formula & space group & system & method & remark & A_iso(¹⁷⁷Hf) [MHz] & ¹⁷⁷Hf dipolar HFC A_dip (A∥ = A_iso + 2A_dip) [MHz] \\
\hline
HfO2 & Pca21 & vacancy of Hf, charge -1, spin 1/2, about C1 symmetry, nucleus: Hf with 7 O at 2.06 to 2.39 Å, 3.23 Å from the atom with the most spin & r²SCAN on HSE06 geometries & the state is in doubt; the electron may be partly the host's own; the isotropic part lacks core polarization & -6.11 & -0.15 \\